| Crystal | Space group | Case | experimental value | Functional | Result |
|---|---|---|---|---|---|
| RhTl8U2 | P4/mmm | - | - | OFR2 | electronic density of states near the Fermi level (within about 0.4 eV) 1.036 states/eV per atom; spin polarisation near the Fermi level 48.42 %; highest spin moment of any atom 2.141 Bohr magnetons |
| Co6MoNi3Ti2 | R3m | - | - | DFT-HSE06 | electronic density of states near the Fermi level (within about 0.4 eV) 0.469 states/eV per atom |
| CdS3Sn2 | I4/mmm | I4/mmm ordering | - | DFT-r2SCAN | electronic density of states near the Fermi level (within about 0.4 eV) 0.058 states/eV per atom |
| GeSe2 | Pa-3 | - | GeSe2 (amorphous): shear modulus 10 GPa, Young's modulus 27.5 GPa | rev-vdW-DF2 | electronic density of states near the Fermi level (within about 0.4 eV) 0.372 states/eV per atom; G_VRH 8.38 GPa; Hill Young's modulus EH 23.66 GPa; total energy with respect to the P41212 structure 60.05 meV atom⁻¹; Poisson's ratio νH in the Hill approximation 0.411; aggregate compressional wave velocity VP 3.310 km/s |
| Cu9GeIn2 | P4/mmm | +2% (110) biaxial strain, out-of-plane dimension fixed | - | DFT-PBEsol | electronic density of states near the Fermi level (within about 0.4 eV) 0.317 states/eV per atom; strain energy Es 8.990 meV atom⁻¹; average in-plane stress (σxx + σyy)/2 (tensile > 0) 5.539 GPa |
| Zr4Ir7Ge6 | Im-3m | on the lattice of Zr4Co7Ge6 | - | WC | electronic density of states near the Fermi level (within about 0.4 eV) 0.243 states/eV per atom |
| Al6Ni3Pt2Ti | Amm2 | - | - | DFT (LDA) | electronic density of states near the Fermi level (within about 0.4 eV) 0.473 states/eV per atom |
| MnFe3Ni12 | P4/mmm | - | - | DFT-HSE06 | electronic density of states near the Fermi level (within about 0.4 eV) 0.161 states/eV per atom; spin polarisation near the Fermi level 27.68 %; highest spin moment of any atom 3.966 Bohr magnetons |
| Mo15Ta | Pm-3m | (001) plane strained biaxially by +1% | - | DFT-HSE06 | electronic density of states near the Fermi level (within about 0.4 eV) 0.449 states/eV per atom; average in-plane stress (σxx + σyy)/2 (tensile > 0) 5.592 GPa |
| YSiGe | P6/mmm | - | - | AM05 | electronic density of states near the Fermi level (within about 0.4 eV) 0.533 states/eV per atom |
| PPt8Sc2 | P4/mmm | - | - | N12 | electronic density of states near the Fermi level (within about 0.4 eV) 0.390 states/eV per atom |
| Fe2LaO12Sr3Ta2 | P1 | NM calculation | - | DFT-r2SCAN | electronic density of states near the Fermi level (within about 0.4 eV) 0.529 states/eV per atom; ΔE relative to the FM-initialized calculation 1057 meV per Fe atom |
| In9Ir2Sr | P6/mmm | (11-20) plane strained biaxially by +1.2% | - | DFT-PBEsol | electronic density of states near the Fermi level (within about 0.4 eV) 0.316 states/eV per atom; strain energy Es 1.938 meV atom⁻¹; average in-plane stress (σxx + σyy)/2 (tensile > 0) 1.113 GPa |
| PbNb6S16 | Amm2 | at 2 GPa | - | DFT-PBEsol | electronic density of states near the Fermi level (within about 0.4 eV) 0.331 states/eV per atom |
| AlIn5N4P2 | P3m1 | uniaxially strained by -2% along [11-20] | - | DFT-PBEsol | electronic density of states near the Fermi level (within about 0.4 eV) 0.108 states/eV per atom; strain energy Es 2.265 meV atom⁻¹; uniaxial stress (+ tensile, − compressive) -2.122 GPa |
| ζ-Fe2N-type CV2 | - | external pressure of 10 GPa | - | DFT-HSE06 | electronic density of states near the Fermi level (within about 0.4 eV) 0.327 states/eV per atom |
| EuHg | Pm-3m | - | - | DFT-PBEsol | electronic density of states near the Fermi level (within about 0.4 eV) 3.068 states/eV per atom; spin polarisation near the Fermi level 81.25 %; G_VRH 23.16 GPa; Hill Young's modulus EH 59.28 GPa; highest spin moment of any atom 6.839 Bohr magnetons; Poisson's ratio νH in the Hill approximation 0.280 |
| Co8GaNb2Ni | P3m1 | - | - | DFT-r2SCAN | electronic density of states near the Fermi level (within about 0.4 eV) 1.037 states/eV per atom; spin polarisation near the Fermi level -40.43 %; highest spin moment of any atom 1.844 Bohr magnetons |
| CoCuPdY4 | P2/m | - | - | DFT (LDA) | electronic density of states near the Fermi level (within about 0.4 eV) 0.839 states/eV per atom |
| TiCo6Ge6 | P6/mmm | - | - | r2SCAN+rVV10 | electronic density of states near the Fermi level (within about 0.4 eV) 0.631 states/eV per atom |
| AlFeGa4 | I4/mcm | - | - | TASK | electronic density of states near the Fermi level (within about 0.4 eV) 0.363 states/eV per atom; spin polarisation near the Fermi level -38.06 %; highest spin moment of any atom 1.836 Bohr magnetons |
| CuPt-ordered AsIn2Sb | - | - | - | SCAN | electronic density of states near the Fermi level (within about 0.4 eV) 0.058 states/eV per atom |
| HfPd | Pmma | constrained to the TiPd lattice | - | WC | electronic density of states near the Fermi level (within about 0.4 eV) 0.736 states/eV per atom |
| Al2AuPd | Fm-3m | - | - | DFT-HSE06 | electronic density of states near the Fermi level (within about 0.4 eV) 0.174 states/eV per atom |